Calculated properties

With PET-OMAD-S (machine-learned potential), we obtain for orthorhombic Al3P2As (Imm2) (+1.6% biaxial strain in the (001) plane) a volume per atom of 22 Å^3/atom. With DFT-PBEsol, we obtain for Lu2CoNi3 (R-3m) a formation energy per atom of -0.4 eV per atom. With DFT-HSE06, we obtain for orthorhombic intermetallic PdPt5Ag2 (Immm) (+1.6% uniaxial strain along [001]) a computed band gap of 0.0 eV. With WC, we obtain for half-Heusler RuZrTe (+0.8% uniaxial strain along [111]) a strain-induced change in total energy of 0.700 meV/atom and a uniaxial tensile stress (negative in compression) of 1.328 GPa. Calculations on WMo3 (P4/nmm) with DFT-HSE06 (remark: doubtful) yield a density of electronic states g(E) within roughly 0.2 eV on either side of the Fermi level of 0.385 states/eV per atom. With DD-PBE0, we obtain for monoclinic AlGaS2Se (Cm) (+1.2% uniaxial strain along [010]) a computed band gap of 3.1 eV. Calculations on monoclinic GeSiN2O (Cm) (+1.5% biaxial strain in the (001) plane, other dimensions held) with HSE06+BSE yield a lowest direct exciton binding energy of 0.494 eV, a lowest optically allowed excitonic transition energy of 4.689 eV and an index of refraction at 589 nm (excitons included) of 1.998. Calculations on tetragonal intermetallic Pd3Pt (I4/mmm) with DFT (LDA) yield a volume per atom of 14 Å^3/atom. With LAK, we obtain for cubic intermetallic SnPb3 (Pm-3m) a bulk modulus K of 33 GPa. With DFT (LDA), we obtain for orthorhombic intermetallic Ti2Ag5Au (Cmmm) (remark: doubtful: it includes the strain energy of another functional's geometry) a formation energy per atom of 0.0 eV per atom. Calculations on rhombohedral magnesium mercury telluride (Mg2Hg5Te7) (R3m) with DFT-PBEsol (remark: without LO-TO splitting) yield a maximum zone-center phonon frequency (no LO-TO splitting) of 263 cm^-1. Calculations on δ-gallium selenide (P63mc) (-1% uniaxial strain along [1-100]) with rVV10 (remark: without LO-TO splitting) yield a maximum zone-center phonon frequency (no LO-TO splitting) of 289 cm^-1. In the lab, unstrained GaSe (ε, P-6m2) shows a highest zone-centre phonon of 307.8 cm⁻¹ (single crystal, 298 K, A1', highest Raman-active mode, Raman scattering).